Formula, Space group, Functional, Theoretical band gap [eV]
TiMnAl2, P4/mmm, HSE06 hybrid DFT, 0.00
triclinic Cu₂HgSiS₂TeSe, P1, HSE06 hybrid DFT, 1.19